At the r²SCAN+rVV10 level, monoclinic (P21/c) Hf0.5Zr0.5O2 with La on 3.12% of the cation sites, Y on 3.12% of the cation sites and compensating vacancies on 1.56% of the O sites (stress-free, one quasi-random Hf15Zr15LaYO63 cell) (remark: not checked against measurements) shows a mean electronic dielectric constant of 4.69.
At the r²SCAN + T-matrix and Boltzmann transport level, H at the O position in alpha-aluminium oxide (charge state -1, off-site H (interstitial–vacancy-like), free-carrier scattering neglected, defect concentration 1×10²⁰ cm⁻³) (remark: this method missed its lab check on dopants that give free carriers; the defect's scattering is probably a little low) shows a κ_L (⊥ c, 300 K) of 29.8 W/m·K and a lattice thermal conductivity along the c axis at 300 K of 30.3 W/m·K.
At the r²SCAN level, carbon (C) (No. 227) (stretched along [100] with all other stress components relaxed to a constant 8 GPa hydrostatic pressure, stress and strain in excess of their hydrostatic values) shows a relative change in volume ΔV/V_0 under 15% tensile strain of 13.8 %, a relative change in volume ΔV/V_0 under 17.5% tensile strain of 16.5 %, a relative change in volume ΔV/V_0 under 20% tensile strain of 19.5 %, a relative change in volume ΔV/V_0 under 22.5% tensile strain of 22.6 %, a relative change in volume ΔV/V_0 under 25% tensile strain of 25.7 % and a relative change in volume ΔV/V_0 under 27.5% tensile strain of 29.0 %.
According to HSE06 on r²SCAN geometries, an O atom (bonded to 2 In, 1 Ga and 1 Zn; 2.93 Å from the defect) at an O vacancy holding two H (charge 0; as two H on metals; the missing O was bonded to 2 In and 1 Zn; nearest metals In at 2.0 Å, In at 2.4 Å, Zn at 3.2 Å, Ga at 3.3 Å and Ga at 3.6 Å) in amorphous InGaZnO4 (remark: such values missed their lab check; a learned potential made the glass) has a C_Q (e²qQ/h) of ¹⁷O of 3.59 MHz.
At the transition-state theory on r²SCAN+rVV10 level, the reaction Cl* + PH3 → PH2* + HCl on Si(100)-(2×1), with one Cl on each dimer atom (1.18 nm² cell, gas at 10 Pa) (remark: this method missed its lab check on sticking probabilities) shows an Arrhenius activation energy referenced to the adsorbed state at 250 °C of 0.86 eV, a log10 of the frequency factor for reaction of the adsorbed molecule in s⁻¹ at 250 °C of 10.0, a log10 of the surface reaction rate constant relative to the adsorbed state, k in s⁻¹, T = 250 °C of 1.7, a log10 k_r (reverse reaction, k_r in s⁻¹) at 250 °C of 12.0 and a log10 of the reaction probability per surface collision at 250 °C of -11.3.
At the r²SCAN+rVV10 level, (cyclopentadienyl)trimethoxohafnium adsorbed on a-MoO3 surface (4.1 OH nm⁻²) representing the native oxide of molybdenum (1.46 nm² periodic slab model) (remark: not checked against measurements; includes a rearrangement of the surface; one patch of a glass that a learned potential made) shows a non-dissociative adsorption energy (negative if bound) of -2.07 eV.
At the r²SCAN level, polar o-HfO2 with 6.25% of the cations replaced by Al and 1.56% of the O sites left vacant as compensation (uniform switching through the tetragonal structure, (111) film, ε_biax = -2%, one quasirandom Hf30Al2O63 cell) (remark: not checked against measurements; the polar phase is strongly distorted; the tetragonal structure is distorted) shows an energy barrier to polarisation reversal, ΔE_b of 37.2 meV per formula unit, a total energy change on polarization reversal with the dopant configuration frozen of 35.5 meV per formula unit and a ferroelectric polarization P_s along c, half of the total reversal 2P_s of 38.4 μC cm⁻².
At the optB86b-vdW level, a bilayer of MoSSe (S-Mo-Se from the bottom) on MoSe2 midway between AbA BcB and AbA CaC stacking (stacking written from the bottom layer up, anion sites capitalized, lattice mismatch fully accommodated by strain) (remark: not checked against measurements; sensitive to the choice of valence shells) shows an energy relative to AbA BcB stacking of 20.46 meV per unit cell and a van der Waals gap (distance between facing atomic planes) of 3.196 Å.